Sb$_2$Te$_3$ (R$\bar{3}$m, rhombohedral) (tetradymite structure, uniaxial tension along [10$\bar{1}$0], other stresses relaxed) was studied in r2SCAN+rVV10 (remark: past the first instability in r2SCAN+rVV10), where its gap between the layers (at 20% tensile strain) equals 2.408 Å, its gap between the layers (at 22.5% tensile strain) equals 2.338 Å, its gap between the layers (at 23.5% tensile strain) equals 2.332 Å, its gap between the layers (at 25% tensile strain) equals 2.318 Å and its gap between the layers (at 27.5% tensile strain) equals 2.305 Å. SnO (P4/nmm, tetragonal) (litharge structure, in tension along [001], other stresses relaxed) was studied in r2SCAN+rVV10, where its gap between the layers (at 7.5% tensile strain) equals 2.807 Å, its gap between the layers (at 10% tensile strain) equals 2.919 Å, its gap between the layers (at 10.6% tensile strain) equals 2.947 Å, its gap between the layers (at 11.2% tensile strain) equals 2.976 Å, its gap between the layers (at 11.9% tensile strain) equals 3.004 Å and its gap between the layers (at 12.5% tensile strain) equals 3.032 Å. BN (P63/mmc) (layered hexagonal structure, in shear on (0001) along [1-100], other stresses relaxed) was studied in r2SCAN+rVV10, where its gap between the layers (at 0% shear strain) equals 3.263 Å, its gap between the layers (at 1.4% shear strain) equals 3.263 Å, its gap between the layers (at 3.5% shear strain) equals 3.267 Å, its gap between the layers (at 5.2% shear strain) equals 3.271 Å, its gap between the layers (at 6.1% shear strain) equals 3.275 Å and its gap between the layers (at 7% shear strain) equals 3.279 Å. WS$_2$ (P6$_3$/mmc, hexagonal) (2H, tensile loading ∥ [2$\bar{1}$$\bar{1}$0], uniaxial stress state) was studied in r2SCAN+rVV10, where its gap between the layers (at 0% tensile strain) equals 3.117 Å, its gap between the layers (at 1% tensile strain) equals 3.117 Å, its gap between the layers (at 2.5% tensile strain) equals 3.116 Å, its gap between the layers (at 5% tensile strain) equals 3.109 Å, its gap between the layers (at 7.5% tensile strain) equals 3.100 Å and its gap between the layers (at 10% tensile strain) equals 3.089 Å. HfS$_2$ (P$\bar{3}$m1, trigonal) (1T polytype, pulled in tension in the [10$\bar{1}$0] direction, other stresses relaxed) was studied in r2SCAN+rVV10 (remark: past the first instability in r2SCAN+rVV10), where its gap between the layers (at 15% tensile strain) equals 2.975 Å, its gap between the layers (at 17.5% tensile strain) equals 2.957 Å, its gap between the layers (at 20% tensile strain) equals 2.942 Å, its gap between the layers (at 22.5% tensile strain) equals 2.931 Å, its gap between the layers (at 25% tensile strain) equals 2.911 Å and its gap between the layers (at 27.5% tensile strain) equals 2.888 Å.